Calculated properties

## threefold vacancy beside Ta and Sr in HfO2 at Δμ(O) = −1 eV
VASP (HSE06 single points, Freysoldt) results
depth of the first electron: 1.76 eV
relaxation energy of the first electron: 1.38 eV
correlation energy U: 0.308 eV
binding energy: 2.29 eV

## Y₂O₃ with a four-coordinated vacancy next to tin under Δμ(O) = −2 eV conditions
Our DFT code (r2SCAN, Freysoldt) results
depth of the first electron: 2.96 eV
optical depth of the first electron: 4.41 eV

## F_3c with Ge and Y neighbors in ZrO₂ (Δμ(O) = −3.7 eV)
hybrid DFT (HSE06) results
depth of the first electron: 1.21 eV
optical depth of the first electron: 2.99 eV
binding energy: 0.694 eV